Simulation summary

| compound | symmetry | functional | K$_{0}$ [GPa] |
|---|---|---|---|
| GeSb6Te10 | R-3m | r2SCAN+rVV10 | 33 |